Simulation summary

r²SCAN+rVV10 run on SiH2Br6 (C2/c) finished: energy offset between the first and second valence bands = 0.00 eV
r²SCAN+rVV10 run on Na2AgCaBr5 (Cmc2_1) finished: energy offset between the first and second valence bands = 0.00 eV
r²SCAN+rVV10 run on Ba4OI6 (P6_3mc) finished: energy offset between the first and second valence bands = 0.00 eV
r²SCAN+rVV10 run on C11H14ClN3O2S (P-1) finished: energy offset between the first and second valence bands = 0.05 eV
r²SCAN+rVV10 run on C9H12ClN3O4 (P-1) finished: energy offset between the first and second valence bands = 0.00 eV
r²SCAN run on Hf2ON2 (P1) finished: energy offset between the first and second valence bands = 0.06 eV
r²SCAN+rVV10 run on C4H10Cl2N10Zn (C2/c) finished: energy offset between the first and second valence bands = 0.00 eV
r²SCAN run on La6Ga11TaO28 (C2) finished: energy offset between the first and second valence bands = 0.00 eV
r²SCAN run on FeP3 (P-1) finished: energy offset between the first and second valence bands = 0.11 eV
r²SCAN run on Ga2Ge2O7 (P21/c) finished: energy offset between the first and second valence bands = 0.00 eV
r²SCAN+rVV10 run on C15H17AgN2O2S (P-1) finished: energy offset between the first and second valence bands = 0.21 eV
r²SCAN run on marcasite FeTe2 (Pnnm) finished: energy offset between the first and second valence bands = 0.61 eV